Formula & Symmetry & Case & Theory & Remark & Result \\
\hline
D022 TaPd3 & I4/mmm & Ir substituting for Ta, 1 in 9 & LDA & doubtful: it includes the strain energy of another functional's geometry & substitution energy 2.33 eV \\
NiY₂Ge₆(010) surface & Amm2 & slab thickness = 4.0 Å & LDA & - & density of states within about 0.2 eV of the Fermi level 0.539 states/eV per atom \\
Ga₂InAs₂Sb(010) surface & Cm & slab thickness = 6.3 Å & r2SCAN & - & calculated band gap 0.54 eV \\
MoNi8 & I4/mmm & (100) surface, 3.7 Å film & r2SCAN & - & work function 4.50 eV \\
CuHfSi₂(100) surface & P4/nmm & slab thickness = 3.7 Å & HSE06 & - & calculated band gap 0.00 eV \\
Cu₃TiO₄ & P2/m & neutral vacant Cu site (site 3 of 3), 32-atom simulation cell & HSE06 & - & net spin moment of the cell 3 μB; largest spin moment on one atom 0.767 μB \\
CsLaTe2 & R-3m & neutral La vacancy, 28-atom cell & PBEsol & doubtful: the moment doesn't fit the electron count, so bands are partly filled on this k-mesh & net spin moment of the cell 2.508 μB; largest spin moment on one atom 0.250 μB \\
WNb₃CN₃(112̄0) surface & P3m1 & slab thickness = 4.4 Å & r2SCAN+D3(BJ)-ATM & - & density of states within about 0.2 eV of the Fermi level 0.729 states/eV per atom \\
Sc3RhAl3Si2 & P-62m & (10-10) surface, 11.4 Å film & PBEsol & - & surface energy 1.67 J/m² \\
Al₂InP₃ & Cc & - & r2SCAN & - & volume 22.1 Å³ per atom \\
Cu₄Pt₅W & P4/mmm & - & PET-OMat-S (machine-learned potential) & - & elastic constant C44 95.67 GPa; Poisson's ratio (Hill average) 0.341; longitudinal speed of sound in a polycrystal 4.182 km/s; transverse speed of sound in a polycrystal 2.054 km/s; elastic Debye temperature 283.7 K \\
AgIrLa₂(112̄0) surface & R3̄m & slab thickness = 6.3 Å & PBEsol & - & density of states within about 0.2 eV of the Fermi level 0.704 states/eV per atom \\
In₂Ir₃V(101) surface & P4/mmm & slab thickness = 5.6 Å & PBEsol+DMFT & - & largest lasting moment of a d shell in the paramagnet 0.185 μB; largest instantaneous moment of a d shell 1.816 μB; mass enhancement of the quasiparticles 1.067 \\
Ni₃MnFe & Imm2 & - & r2SCAN & doubtful: it relaxed to a cell whose proportions differ from the given one's by over 8% & density of states within about 0.4 eV of the Fermi level 0.593 states/eV per atom; spin polarisation near the Fermi level -49.23 %; largest spin moment on one atom 3.669 μB \\
SnGaAuZr & Pmmm & neutral Au-on-Zr antisite, 32-atom host supercell, chemical potentials taken from the elemental phases & optPBE-vdW & doubtful: it includes the strain energy of another functional's geometry & formation energy 2.29 eV \\
TaWS3Te & Cm & sheet, 1 layer & HSE06+D3(BJ) & - & calculated band gap 0.00 eV \\
Bi₈SeS₅Te₆ & Pm & - & rev-vdW-DF2 & - & density 7.305 g/cm³; mean distance to the nearest neighbour 2.974 Å; lattice constant a 7.322 Å; lattice constant b 4.227 Å; lattice constant c 19.81 Å; β of the conventional cell 97.13 ° \\
Ag₂Nb & P6/mmm & - & PET-OMat-S (machine-learned potential) & - & volume 17.5 Å³ per atom \\
Ti₂NiO₅(001) surface & Cmcm & slab thickness = 14.8 Å & PBEsol & - & electron affinity 4.02 eV \\
Nb3Te & Pm-3n & - & HSE03 & - & density of states within about 0.4 eV of the Fermi level 0.424 states/eV per atom \\
Os₂PbSnBa₂O₁₂ & C2 & - & HSE06 & - & largest spin moment on one atom 0.721 μB \\
Cu₅ScY₄(110) surface & P4/mmm & slab thickness = 7.2 Å & PBEsol & - & work function 3.29 eV \\
güggenite (Cu₂MgO₃) & - & Sb replacing Mg, 1 of 8 replaced & r2SCAN+SOC & - & density of states within about 0.4 eV of the Fermi level 0.417 states/eV per atom \\
Fe₈Ti₃Sc & R3m & Cr replacing Fe (site 1 of 4), 1 of 24 replaced & MS-B86bl & doubtful & density of states within about 0.4 eV of the Fermi level 0.761 states/eV per atom; spin polarisation near the Fermi level -10.86 %; net spin moment of the cell 34.81 μB; largest spin moment on one atom 2.282 μB \\
AlZn₅Ag₂ & I4/mmm & In replacing Zn (next to 4 Ag, 2 Al and 6 Zn), 1 of 20 replaced & PBEsol & - & density of states within about 0.4 eV of the Fermi level 0.299 states/eV per atom \\
Fe₂VS₄ & Cm & - & r2SCAN & doubtful: a missing or small moment may come from starting with too little spin, or none & density of states within about 0.4 eV of the Fermi level 0.543 states/eV per atom; energy of mixing from V3S4 and Fe3S4 in the C2/m structure 44.72 meV/atom \\
Na2ScCrSe4 & P2/m & As substituting for Se (next to 1 Cr, 3 Na and 2 Sc), 1 in 16 & PBEsol & - & net spin moment of the cell 11 μB; largest spin moment on one atom 2.904 μB \\
CoSc(110) surface & Pm3̄m & slab thickness = 6.5 Å & r2SCAN+rVV10 & doubtful & magnetic moment 0.36 μB per atom \\
zircon-type VLuO₄ & I4₁/amd & Na replacing Lu, 1 of 6 replaced & r2SCAN & - & largest spin moment on one atom 0.193 μB \\
In₂Ag₆Ni₃ & C2/m & - & HSEsol & - & volume 15.5 Å³ per atom \\
CuRhTi₆ & Fmmm & Ag replacing Cu, 1 of 4 replaced & HSEsol & - & density of states within about 0.4 eV of the Fermi level 0.672 states/eV per atom \\
LaBr₃ & - & (0001) thin film, around 11 Å in thickness & LDA & - & electron affinity 3.61 eV \\